First-principles data

According to SCAN, orthorhombic Ca3SSe2 (Immm, No. 71) (remark: doubtful: it includes the strain energy of another functional's geometry) has a formation energy from the elements of -2.34 eV atom⁻¹. At the r2SCAN level, trigonal BaSWO6 (P3, No. 143) shows a formation energy from the elements of -2.22 eV atom⁻¹. According to r2SCAN, cubic TaIrSi (F-43m, No. 216) has a formation energy from the elements of -0.84 eV atom⁻¹. At the RPA@r2SCAN level, rhombohedral CdCN2 (R-3m, No. 166) shows a formation energy from the elements of 0.11 eV atom⁻¹.